Computed values

When a (100) slab in vacuum with 6 cation layers cleaved from bulk α-PbO2-type TiO2 (space group Pbcn) (indexed in a 4.5 × 5.5 × 4.9 Å basis, double-sided HF adsorption, 1 per side per 27 Å² cell) is calculated with r2SCAN+rVV10 (remark: not checked against measurements), the separation of cation layers 1 and 2 (layer 1 outermost, mean of the two faces) is 2.272 Å, the separation of cation layers 2 and 3 (layer 1 outermost, mean of the two faces) is 2.261 Å and the separation of cation layers 3 and 4 (layer 1 outermost, mean of the two faces) is 2.265 Å.
When a free-standing (01-11) film of 6 cation layers cut from hexagonal (P-3m1) La2O3 (indexed on a 3.9 × 3.9 × 6.1 Å cell, at +2% biaxial strain, bare) is calculated with r2SCAN+rVV10 (remark: not checked against measurements), the separation of cation layers 1 and 2 (layer 1 outermost, mean of the two faces) is 2.857 Å, the separation of cation layers 2 and 3 (layer 1 outermost, mean of the two faces) is 2.914 Å and the separation of cation layers 3 and 4 (layer 1 outermost, mean of the two faces) is 2.891 Å.